Computed values

Compound, Symmetry, System, Method, E_vac − EF [eV]
HfAu5, Cmmm, "(010) surface, 18.1 Å film", DFT-LDA, 5.33